Computed values

We ran r2SCAN+rVV10 on one triplet O2 molecule in a-SiO2 (normal density, bond-switching model) (most stable site in a single supercell, center 3.25 Å from the nearest unperturbed host atom, shortest guest–host distance d(O–O) = 3.19 Å, static) (remark: the glass is a bond-switching model; the search can miss sites where the gas takes an electron or reacts) and found that its highest harmonic vibrational wavenumber of the guest in the rigid glass is 1630 cm-1, its 2nd highest guest harmonic frequency in the frozen-host approximation is 80 cm-1, its 3rd highest harmonic vibrational wavenumber of the guest in the rigid glass is 50 cm-1, its ω_harm of the guest (4th highest mode, fixed host) is 50 cm-1 and its ω_harm of the guest (5th highest mode, fixed host) is 40 cm-1.